compound; space group; functional; density [g/cm³]; energy above competing phases [meV/atom]; cohesive energy [eV/atom]
Be3(PO4)2·2H2O; C2/c; r²SCAN+rVV10; 2.48; -14; 5.22